Computed values

When a (10-10)-oriented surface of MgYSc2Zn4 (R-3m, #166) (5.4-Å-thick slab) is calculated with r²SCAN, the work function is 3.38 eV.
We ran rVV10 on a sheet of Hf4VS8Se2 (Cm) (2 layers) (remark: doubtful: the reference from which the result counts may be unsound) and found that its work function is 5.97 eV.